Simulation summary

amorphous La2Si2O7, reaction Si-O + HBr → Si-Br + H-O of one molecule with one Si-O bond, at one 1.66 Å bond picked as typical, with the attacked Si bonded to 4 O, and the leaving O to 2 Si at an angle of 118° to the bond by rev-vdW-DF2 on r2SCAN+rVV10 geometries (remark: barely checked against measurements; a learned potential made the glass; other bonds change too; probably about 0.2 eV too low, to judge by coupled cluster on molecules; the search is unsure in glasses with a metal; the highest of 3 saddles; a higher saddle may lie on the way) => saddle-point energy (isolated molecule + pristine glass taken as zero) 2.09 eV